DFT results

| compound | system | functional | remark | result |
|---|---|---|---|---|
| Ru growth on Ru(10$\bar{1}$1) by thermal ALD, half-cycle A: Ru(tmm)(CO)$_{3}$, half-cycle B: N$_{2}$H$_{4}$ | doses: 10 Pa for 2 s then 100 Pa for 10 s, with 5 s purges, tmm: trimethylenemethane | a mean-field microkinetic model on rev-vdW-DF2 (worse than guessing on published processes) | this model missed its lab check; the model has no sink for the precursor's carbon, so any that stays limits growth; no growth of Ru, with solid C favoured; that may be false, as this functional puts deposition too far uphill | net Ru gain per ALD cycle at a substrate temperature of 100 °C 0.00 atoms/nm²; net Ru gain per ALD cycle at a substrate temperature of 200 °C 0.00 atoms/nm²; net Ru gain per ALD cycle at a substrate temperature of 300 °C 0.00 atoms/nm² |
| Ru$_{3}$(CO)$_{12}$ → SiH$_{4}$ → H$_{2}$ thermal ALD cycle for RuSi on the Ru/Si-terminated RuSi(110) substrate (CsCl structure type) | doses: 10 Pa for 2 s then 100 Pa for 10 s then 100 Pa for 10 s, with 5 s purges | a mean-field microkinetic model on rev-vdW-DF2 (worse than guessing on published processes) | this model missed its lab check; growth from the precursor alone may be false; the model has no sink for the precursor's carbon, so any that stays limits growth; unlimited, CVD-like growth from an endless supply of gas, off the film's composition, with solid SiO2 favoured | net Ru gain per ALD cycle at a substrate temperature of 100 °C 0.94 atoms/nm²; net Si gain per ALD cycle at a substrate temperature of 100 °C 1.4 atoms/nm² |